Computed values

CsCaHCl2 (space group P4/mmm) / r2SCAN+rVV10 shifted to the HSE06 gap / refractive index at 589 nm (across c) 1.71 / refractive index at 589 nm (along c) 1.69
Na2Nb2P6O21 (space group No. 176) / r2SCAN shifted to the HSE06 gap / refractive index at 589 nm (across c) 1.74 / refractive index at 589 nm (along c) 1.67
NaPuO5C (space group No. 194) / r2SCAN shifted to the HSE06 gap / refractive index at 589 nm (across c) 1.68 / refractive index at 589 nm (along c) 1.88
NiGeSe3 (space group No. 12) / r2SCAN+rVV10 shifted to the HSE06 gap / refractive index at 589 nm (at 38° from c) 3.69 / refractive index at 589 nm (along b) 3.86 / refractive index at 589 nm (at 23° from a) 4.28